Simulation summary

- LiCuAl2Te4 (I-4): r2SCAN's bands fitted to HSE06's (with spin-orbit coupling) band gap used in the calculation (HSE06 with spin-orbit coupling) 2.42 eV
- AlScCO (#166), temperature: 300, bands: hse06, carriers: electrons, doping: 19: r2SCAN's bands fitted to HSE06's (with spin-orbit coupling) band gap used in the calculation (HSE06 with spin-orbit coupling) 1.18 eV
- AlZnSbTe (#160): r2SCAN's bands fitted to HSE06's (with spin-orbit coupling) band gap used in the calculation (HSE06 with spin-orbit coupling) 1.91 eV
- corundum-type indium(III) oxide (#167): r2SCAN's bands fitted to HSE06's (with spin-orbit coupling) band gap used in the calculation (HSE06 with spin-orbit coupling) 2.78 eV
- ZnBa<sub>2</sub>N<sub>2</sub> (#139): r2SCAN's bands fitted to HSE06's (with spin-orbit coupling) band gap used in the calculation (HSE06 with spin-orbit coupling) 1.27 eV
- AgInS2 (Pna21): r2SCAN's bands fitted to HSE06's (with spin-orbit coupling) band gap used in the calculation (HSE06 with spin-orbit coupling) 1.61 eV
- AlZnPSe (#29), temperature: 900, bands: hse06, carriers: holes, doping: 19: r2SCAN's bands fitted to HSE06's (with spin-orbit coupling) band gap used in the calculation (HSE06 with spin-orbit coupling) 3.08 eV
- nadorite (PbSbO<sub>2</sub>Cl): r2SCAN's bands fitted to HSE06's (with spin-orbit coupling) band gap used in the calculation (HSE06 with spin-orbit coupling) 2.65 eV
- Hf<sub>3</sub>GeO<sub>8</sub> (#121): r2SCAN's bands fitted to HSE06's (with spin-orbit coupling) band gap used in the calculation (HSE06 with spin-orbit coupling) 6.36 eV
- barium hydride (#62): r2SCAN's bands fitted to HSE06's (with spin-orbit coupling) band gap used in the calculation (HSE06 with spin-orbit coupling) 3.78 eV
- caesium telluride (#62): r2SCAN's bands fitted to HSE06's (with spin-orbit coupling) band gap used in the calculation (HSE06 with spin-orbit coupling) 2.57 eV
- rhenium ditelluride (#2): r2SCAN's bands fitted to HSE06's (with spin-orbit coupling) band gap used in the calculation (HSE06 with spin-orbit coupling) 0.81 eV